Calculated properties

Crystal & Symmetry & Method & Remark & ω$_{max}$(Γ) [cm-1] \\
\hline
Mn$_3$Pt$_2$Ni$_5$ intermetallic & Pmmm & MACE-MPA-0 (machine-learned potential) & doubtful: it relaxed to a cell whose proportions differ from the given one's by over 8%; without LO-TO splitting & 251 \\
NiGa2Al & Cmcm & PBEsol & without LO-TO splitting & 291 \\
LaRhNiGa2 & P4/nmm & MACE-MPA-0 (machine-learned potential) & without LO-TO splitting & 211 \\
InGeTe$_3$ & R-3 & MACE-MPA-0+D3(BJ) (machine-learned potential) & without LO-TO splitting & 285 \\